Calculated properties

r2SCAN+rVV10 gives Ag1 S2 in No. 12 an energy above hull (E_hull) of 91 meV per atom, a cohesive energy of the solid of 3.11 eV/atom and a theoretical density of 4.55 g cm⁻³.
DFT-r2SCAN gives CaLaRu2Si2 in P4mm a minimum Ru–Si interatomic distance of 2.41 Å, a minimum Ca–Ru interatomic distance of 3.01 Å and a minimum La–Ru interatomic distance of 3.08 Å.
DFT-r2SCAN predicts that Nb2Co3Ir3 in P-6m2 has a calculated band gap E_g of 0.00 eV.
DFT-r2SCAN gives Au3 Ca2 Ge4 Mg1 in No. 115 a ΔH_f of -0.50 eV/atom.
DFT-r2SCAN gives F6 Hg2 Tc1 in No. 2 an abs(m_spin) on Tc (SOC) of 1.70 μB.
DFT-r2SCAN predicts that Nb3Pt2N in P4132 has a niobium 4d occupation number per atom of 4.0, a band center ε_4d − E_F of occupied Nb states of -2.78 eV, a platinum 5d occupation number per atom of 8.8, a band center ε_5d − E_F of occupied Pt states of -3.90 eV, a nitrogen 2p occupation number per atom of 4.0 and a band center ε_2p − E_F of occupied N states of -5.40 eV.
DFT-r2SCAN gives Ag1 Ir2 Y5 in No. 140 a N(E_F) including spin-orbit coupling of 0.71 per eV per atom.
DFT-r2SCAN gives Na4 Sc3 Se8 Y1 in No. 166 an average Bader volume of Na of 9.5 Å3, an average Bader volume of Y of 14.7 Å3, an average Bader volume of Sc of 10.9 Å3 and an average Bader volume of Se of 36.6 Å3.
DFT-r2SCAN predicts that Al14 Ti1 in No. 136 has a free-carrier plasma frequency of 5.01 eV, a root-mean-square Fermi velocity of 6.29 ×10⁵ m/s, an electrical resistivity times electron MFP of 13.7 ×10⁻¹⁶ Ω m², a minimum plasma frequency of 4.17 eV, a plasma frequency along the direction where it is highest of 6.35 eV and a resistivity scaling figure of merit ρλ for the best axis of 9.09 ×10⁻¹⁶ Ω m².
DFT-r2SCAN gives Ta2Cr3Fe in R-3m an incompressibility of 232 GPa.
DFT-r2SCAN gives F9 Na2 Rh1 Tl3 in No. 164 an energy above hull (E_hull) of 62 meV per atom, a cohesive energy of the solid of 3.65 eV/atom, a theoretical density of 6.49 g cm⁻³ and an energy of formation including the spin-orbit interaction of -2.163 eV/atom.
DFT-r2SCAN predicts that Cu3 Rh4 in No. 139 has a real part of the dielectric function at 633 nm of -19 and an ε_2 at 633 nm of 29.
DFT-r2SCAN predicts that YCu11Ga in C2/m has a shear modulus G of 48.5 GPa, an E-modulus of 130 GPa, a negative ratio of transverse to axial strain of 0.34, a theoretical density of 8.35 g cm⁻³, a bulk modulus of 136 GPa and a universal anisotropy of 0.50.
DFT-r2SCAN predicts that Re3As7 in Im-3m has a N(E_F) including spin-orbit coupling of 0.48 per eV per atom.
DFT-r2SCAN predicts that Cl1 K7 N12 in No. 148 has a worst-axis resistivity scaling figure of merit ρ_0 × λ of 107 ×10⁻¹⁶ Ω m² and a degree of spin polarization of the current of 100 %.
DFT-r2SCAN predicts that Ag15InSn4 in P4/mmm has an average Bader volume of Ag of 18.3 Å3, an average Bader volume of In of 18.5 Å3 and an average Bader volume of Sn of 20.7 Å3.
DFT-r2SCAN gives Y5Sc3 in P4mm a highest spin moment in any atom-centred sphere of 0.67 μB.
DFT-r2SCAN predicts that C5 Sc4 in No. 55 has a bare Drude plasma energy of 3.50 eV, a smallest principal Drude plasma energy ħω_p of 2.90 eV, a first (lowest) plasmon energy of 11.19 eV, an opaque-surface solar absorptance α_sol of 58 %, a visible light transmittance of a 10 nm film of 48 % and a width of the hyperbolic region of 0.00 eV.
r2SCAN+rVV10 predicts that beta-CsPbBr3 has a splitting of the top two valence bands of 1.08 eV.
DFT-r2SCAN gives Gd2 Ge5 Ru3 in No. 72 a main component V_zz of the EFG tensor at Gd of 6.78 ×10²¹ V/m², a (V_xx − V_yy)/V_zz at the Gd site of 0.36, a Gd quadrupolar coupling magnitude of 208 MHz and a Gd NQR frequency ν_NQR (highest line) of 106 MHz.
DFT-r2SCAN gives Hf1 In2 Nb1 in No. 123 (remark: metallic, and in good metals electrons carry most of the heat) a Pugh ratio (K/G) of 2.20, a longitudinal acoustic velocity of 4.36 km/s, a sound velocity v_T (shear mode) of 2.32 km/s, an average sound velocity of 2.59 km/s, a characteristic Debye temperature Θ of 283 K and a κ_min of 0.67 W/(m K).
DFT-r2SCAN predicts that Ba2 La3 Si7 in No. 189 has a mean imaginary part of the interband dielectric function from 800 to 2500 nm of 24.
r2SCAN+rVV10 predicts that CaSn2P2 in R-3m has an incompressibility of 53 GPa.
DFT-r2SCAN gives La2 Pd4 Pt1 Sn3 in No. 115 a real part of the dielectric function at 633 nm of -3.2 and an ε_2 at 633 nm of 13.
DFT-r2SCAN gives Ag3 Au1 Hf4 in No. 99 a calculated band gap E_g of 0.00 eV.
DFT-r2SCAN predicts that Ba2 O6 Rh1 Zn1 in No. 225 has an average Bader volume of Ba of 20.9 Å3, an average Bader volume of Zn of 8.4 Å3, an average Bader volume of Rh of 9.5 Å3 and an average Bader volume of O of 12.0 Å3.
r2SCAN+rVV10 shifted to the HSE06 gap gives C20H24N2O10 in No. 2 a n(589 nm) at 37° from the b axis of 1.54, an index of refraction at 589 nm for light polarized 26° from the c-axis of 1.91 and a refractive index at 589 nm in a direction 37° from the a axis of 2.14.
DFT-r2SCAN gives B2 C1 Fe2 La2 in No. 12 a La 5d partial density of states at the Fermi level per eV per La atom of 0.56, a La 4f partial density of states at the Fermi level per eV per La atom of 0.075, a Fe 3d partial density of states at the Fermi level per eV per Fe atom of 0.80, a B 2p partial density of states at the Fermi level per eV per B atom of 0.19 and a C 2p partial density of states at the Fermi level per eV per C atom of 0.13.
r2SCAN+rVV10 gives Bi6 Sr1 Y5 in No. 12 a calculated band gap E_g of 0.00 eV.
DFT-r2SCAN gives Al4 Au3 Cu1 La2 in No. 115 an ε_2^inter(0.5 eV) of 61, an ε_2^inter(0.75 eV) of 36, an ε_2^inter(1 eV) of 32, an ε_2^inter(1.25 eV) of 23, an ε_2^inter(1.5 eV) of 17 and an ε_2^inter(2 eV) of 11.
r2SCAN+rVV10 gives Cs2 S4 W1 in No. 11 a main component V_zz of the EFG tensor at W of -2.38 ×10²¹ V/m² and a (V_xx − V_yy)/V_zz at the W site of 0.01.
r2SCAN+rVV10 gives As2 Cs5 Pt1 in No. 194 a local magnetic moment on Pt of 0.28 μB and a local magnetic moment on As of 0.11 μB.